First-principles data

* tetragonal KCdP in P4/nmm, No. 129: HSEsol formation energy per atom -0.41 eV/atom
* monoclinic MgNi₂Cl₆ in C2/m, No. 12: r2SCAN+U (remark: the magnetic order is undecided) net spin moment 0.00 Bohr magnetons per atom
* orthorhombic aluminum tetraoxycarbide in Cmc2₁, No. 36: PBE net spin moment 0.00 Bohr magnetons per atom
* monoclinic Tl₄YAgTe₄ in P2₁/m, No. 11: HSE06 calculated band gap E_g 0.92 eV